formula, method, remark, result
amorphous Te0.78Sb0.22, r2SCAN+rVV10, a learned potential made the glass, material density 5.897 g/cm3; elastic modulus (E) 20.9 GPa; mean coordination number 2.52; bond length (mean) 2.899 Å; energy of formation 0.0538 eV/atom
amorphous Si65Al35 oxynitride with 54% N, r2SCAN+rVV10, a learned potential made the glass, material density 2.951 g/cm3; elastic modulus (E) 187 GPa; average number of nearest neighbors per cation 4.11; bond length (mean) 1.756 Å; energy of formation -1.96 eV/atom
amorphous Se0.88As0.12, r2SCAN+rVV10, a learned potential made the glass, material density 4.247 g/cm3; elastic modulus (E) 12.1 GPa; mean coordination number 2.11; bond length (mean) 2.381 Å; energy of formation 0.0611 eV/atom
amorphous Co65Fe18Ta17, r2SCAN, a learned potential made the glass, material density 10.71 g/cm3; mean coordination number 12.6; bond length (mean) 2.601 Å; energy of formation 0.0575 eV/atom
amorphous Se0.8As0.12Ga0.08, r2SCAN+rVV10, a learned potential made the glass, material density 4.391 g/cm3; elastic modulus (E) 14.9 GPa; mean coordination number 2.33; bond length (mean) 2.397 Å; energy of formation -0.0699 eV/atom
Fe0.6Co0.22Hf0.18 glass, r2SCAN, a learned potential made the glass, material density 9.754 g/cm3; mean coordination number 12.5; bond length (mean) 2.669 Å; energy of formation 0.0110 eV/atom
amorphous Si65Al35 oxynitride with 53% N, r2SCAN+rVV10, a learned potential made the glass, material density 2.867 g/cm3; elastic modulus (E) 169 GPa; average number of nearest neighbors per cation 4.06; bond length (mean) 1.748 Å; energy of formation -1.96 eV/atom
amorphous Hf58La25Nb17 oxide, r2SCAN+rVV10, a learned potential made the glass, material density 7.690 g/cm3; elastic modulus (E) 118 GPa; average number of nearest neighbors per cation 6.46; bond length (mean) 2.206 Å; energy of formation -3.60 eV/atom
amorphous Se0.68In0.17Ge0.15, r2SCAN+rVV10, a learned potential made the glass, material density 4.774 g/cm3; elastic modulus (E) 23.2 GPa; bond length (mean) 2.531 Å; energy of formation -0.320 eV/atom
amorphous Al0.39Ti0.37Hf0.24O1.8, r2SCAN+rVV10, a learned potential made the glass, material density 5.201 g/cm3; elastic modulus (E) 138 GPa; average number of nearest neighbors per cation 5.38; bond length (mean) 1.945 Å; energy of formation -3.37 eV/atom
amorphous Al73Hf27 oxynitride with 17% N, r2SCAN+rVV10, a learned potential made the glass, material density 5.285 g/cm3; elastic modulus (E) 164 GPa; average number of nearest neighbors per cation 4.83; bond length (mean) 1.915 Å; energy of formation -3.00 eV/atom
amorphous La61Al29Ba10 oxynitride with 31% N, r2SCAN+rVV10, a learned potential made the glass, material density 5.559 g/cm3; elastic modulus (E) 83.5 GPa; average number of nearest neighbors per cation 5.51; bond length (mean) 2.385 Å; energy of formation -2.79 eV/atom
amorphous Se0.54Si0.25S0.21, r2SCAN+rVV10, a learned potential made the glass, material density 3.104 g/cm3; elastic modulus (E) 10.6 GPa; mean coordination number 2.50; bond length (mean) 2.252 Å; energy of formation -0.352 eV/atom
amorphous aluminum hafnium oxynitride (Al0.54Hf0.46O1.237N0.329), r2SCAN+rVV10, a learned potential made the glass, material density 6.684 g/cm3; elastic modulus (E) 162 GPa; average number of nearest neighbors per cation 5.20; bond length (mean) 1.987 Å; energy of formation -3.00 eV/atom
amorphous silicon calcium barium oxynitride (Si0.7Ca0.24Ba0.06O0.406N0.863), r2SCAN+rVV10, a learned potential made the glass, material density 3.167 g/cm3; elastic modulus (E) 129 GPa; average number of nearest neighbors per cation 4.78; bond length (mean) 2.088 Å; energy of formation -1.81 eV/atom
Co0.6Fe0.28B0.12 glass, r2SCAN, a learned potential made the glass, material density 8.210 g/cm3; mean coordination number 12.4; bond length (mean) 2.472 Å; energy of formation 0.0371 eV/atom